| Formula | Space group | Case | Method | Remark | Result |
|---|---|---|---|---|---|
| wurtzite GaN | P63mc | O on N's site next to a vacancy of N, net spin 1 μB at charge +1 and 0 μB at charge 0 | r2SCAN + one-dimensional multiphonon theory with HSE06 coupling | such values missed their lab check badly, and real capture can be far faster | direct multiphonon capture cross-section at 300 K (electron capture at charge +1) 5.3e-15 cm² |
| beta-Ga2O3 | C2/m | F on O's site next to a vacancy of Ga, on the Ga site with 4 O neighbours at a mean 1.84 Å and the O site with 3 Ga neighbours at a mean 1.91 Å, net spin 1 μB at charge -1 and 0 μB at charge -2, in a metastable form at charge -2 | HSE06 + one-dimensional multiphonon theory | the host also self-traps holes; from an extrapolated curve; other routes probably dominate; such values missed their lab check badly, and real capture can be far faster | direct multiphonon capture cross-section at 300 K (hole capture at charge -2) 1.1e-16 cm²; direct multiphonon capture cross-section at 150 K (hole capture at charge -2) 7.4e-17 cm²; direct multiphonon capture cross-section at 450 K (hole capture at charge -2) 2e-16 cm²; direct multiphonon capture coefficient at 300 K (hole capture at charge -2) 6.3e-10 cm³/s; activation energy of the capture cross-section near 300 K (hole capture at charge -2) 0.03 eV |
| tetragonal strontium titanate | - | nickel-for-titanium substitution, net magnetization 0 μB (q = 0), 1 μB (q = -1) | HSE06 + one-dimensional multiphonon theory | one charge is never the lowest (negative U); the carrier changes its orbital on the way; depends on the cell's size; may include a distortion of the host itself; other routes probably dominate; such values missed their lab check badly, and real capture can be far faster | direct multiphonon capture cross-section at 300 K (hole capture at charge -1) 6.6e-16 cm²; direct multiphonon capture cross-section at 150 K (hole capture at charge -1) 1.1e-15 cm²; direct multiphonon capture cross-section at 450 K (hole capture at charge -1) 4.8e-16 cm²; direct multiphonon capture coefficient at 300 K (hole capture at charge -1) 4.3e-09 cm³/s; activation energy of the capture cross-section near 300 K (hole capture at charge -1) -0.02 eV |
| HfO2 (hafnium oxide) | Pca21 | nitrogen-for-oxygen substitution, O site in a shell of 4 Hf, mean radius 2.18 Å, charge states 0 and -1 with net moments of 1 μB and 0 μB respectively, the 0 state being metastable | DD-r2SCAN + one-dimensional multiphonon theory with HSE06 coupling | from an extrapolated curve; depends on where the coupling is taken; such values missed their lab check badly, and real capture can be far faster | direct multiphonon capture cross-section at 300 K (hole capture at charge -1) 1.1e-15 cm² |
| cubic gallium antimonide | - | oxygen-for-antimony substitution, net magnetization 0 μB (q = +1), 1 μB (q = 0) | HSE06 + one-dimensional multiphonon theory | one charge is never the lowest (negative U); one vibration describes it poorly; such values missed their lab check badly, and real capture can be far faster | direct multiphonon capture cross-section at 300 K (electron capture at charge +1) 1.9e-13 cm²; direct multiphonon capture cross-section at 150 K (electron capture at charge +1) 1.8e-13 cm²; direct multiphonon capture cross-section at 450 K (electron capture at charge +1) 2e-13 cm²; direct multiphonon capture coefficient at 300 K (electron capture at charge +1) 1.2e-05 cm³/s; activation energy of the capture cross-section near 300 K (electron capture at charge +1) 0.00 eV |
| β-silicon nitride | P63/m | missing nitrogen atom next to a carbon-for-silicon substitution, N site in a shell of 3 Si, mean radius 1.74 Å, charge states -1 and -2 with net moments of 0 μB and 1 μB respectively, the -2 state being metastable | r2SCAN + one-dimensional multiphonon theory with HSE06 coupling | such values missed their lab check badly, and real capture can be far faster | direct multiphonon capture cross-section at 300 K (electron capture at charge -1) 2.1e-19 cm² |
| diamond cubic Si | Fd-3m | C on Si's site next to interstitial Cl, net spin 0 μB at charge +1 and 1 μB at charge 0 | DD-r2SCAN + one-dimensional multiphonon theory with HSE06 coupling | other routes probably dominate; such values missed their lab check badly, and real capture can be far faster | direct multiphonon capture cross-section at 300 K (hole capture at charge 0) 6.2e-23 cm² |
| InGaZnO4 (IGZO) | P2/m | missing gallium atom next to antisite zinc on the gallium sublattice, cation-ordered structure, total magnetic moment 3 μB for q = +1 and 2 μB for q = 0, metastable configuration at q = +1 | HSE06 + one-dimensional multiphonon theory | the same atoms are lower as another defect; the carrier changes its orbital on the way; from an extrapolated curve; such values missed their lab check badly, and real capture can be far faster | direct multiphonon capture cross-section at 300 K (hole capture at charge 0) 3.7e-15 cm²; direct multiphonon capture cross-section at 150 K (hole capture at charge 0) 5.2e-15 cm²; direct multiphonon capture cross-section at 450 K (hole capture at charge 0) 3e-15 cm²; direct multiphonon capture coefficient at 300 K (hole capture at charge 0) 3e-08 cm³/s; activation energy of the capture cross-section near 300 K (hole capture at charge 0) -0.01 eV |
| monoclinic zirconia | - | vanadium-for-zirconium substitution, net magnetization 2 μB (q = -1), 3 μB (q = -2) | r2SCAN + one-dimensional multiphonon theory with HSE06 coupling | from an extrapolated curve; such values missed their lab check badly, and real capture can be far faster | direct multiphonon capture cross-section at 300 K (electron capture at charge -1) 3.3e-19 cm² |
| ordered Hf0.5Zr0.5O2 | Pc | hydrogen in an interstitial position next to an yttrium-for-zirconium substitution, total spin moment of 1 μB in the -1 charge state and 0 μB in the -2 charge state, with a metastable structure in the -1 charge state | HSE06 + one-dimensional multiphonon theory | one charge is never the lowest (negative U); the host also self-traps holes; near or past the s-wave limit, so it only shows fast capture; depends on where the coupling is taken; such values missed their lab check badly, and real capture can be far faster | direct multiphonon capture cross-section at 300 K (hole capture at charge -2) 6.1e-14 cm²; direct multiphonon capture cross-section at 150 K (hole capture at charge -2) 7.3e-14 cm²; direct multiphonon capture cross-section at 450 K (hole capture at charge -2) 6.6e-14 cm²; direct multiphonon capture coefficient at 300 K (hole capture at charge -2) 4.5e-07 cm³/s; activation energy of the capture cross-section near 300 K (hole capture at charge -2) 0.00 eV |
| rutile (titanium dioxide) | - | ruthenium-for-titanium substitution, net magnetization 1 μB (q = -1), 0 μB (q = -2) | r2SCAN + one-dimensional multiphonon theory with HSE06 coupling | depends on the cell's size; other routes probably dominate; such values missed their lab check badly, and real capture can be far faster | direct multiphonon capture cross-section at 300 K (electron capture at charge -1) 2.4e-18 cm² |
| 4H-silicon carbide | - | carbon interstitial next to a phosphorus-for-carbon substitution, C(h) site, total magnetization 0 μ_B (q = +3) and 1 μ_B (q = +2), metastable structure at q = +2 | r2SCAN + one-dimensional multiphonon theory with HSE06 coupling | it has rearranged away from the named sites; the pair isn't bound at some charges; the repulsion is overstated; depends on where the coupling is taken; such values missed their lab check badly, and real capture can be far faster | direct multiphonon capture cross-section at 300 K (hole capture at charge +2) 6.7e-21 cm² |
| w-aluminum nitride | - | missing nitrogen atom next to a gallium-for-aluminum substitution, net magnetization 0 μB (q = +3), 1 μB (q = +2) | HISS + one-dimensional multiphonon theory with HSE06 coupling | other routes probably dominate; the repulsion is overstated; such values missed their lab check badly, and real capture can be far faster | direct multiphonon capture cross-section at 300 K (hole capture at charge +2) 1.1e-21 cm² |
| quartz (silica) | P3221 | fluorine-for-oxygen substitution next to a carbon-for-silicon substitution, total spin moment of 1 μB in the 0 charge state and 0 μB in the -1 charge state, with a metastable structure in the -1 charge state | DD-r2SCAN + one-dimensional multiphonon theory with HSE06 coupling | it has rearranged away from the named sites; such values missed their lab check badly, and real capture can be far faster | direct multiphonon capture cross-section at 300 K (electron capture at charge 0) 6.3e-14 cm² |
| wurtzite zinc oxide | P63mc | platinum-for-zinc substitution, net magnetization 1 μB (q = +1), 0 μB (q = 0) | r2SCAN + one-dimensional multiphonon theory with HSE06 coupling | the spin is unsure; from an extrapolated curve; such values missed their lab check badly, and real capture can be far faster | direct multiphonon capture cross-section at 300 K (hole capture at charge 0) 1.2e-16 cm² |
| α-Al2O3 | R-3c | Be on Al's site, net spin 3 μB at charge +2 and 2 μB at charge +1 | r2SCAN + one-dimensional multiphonon theory with HSE06 coupling | the spin is unsure; one charge would lose its carrier to a band; such values missed their lab check badly, and real capture can be far faster | direct multiphonon capture cross-section at 300 K (hole capture at charge +1) 1e-22 cm² |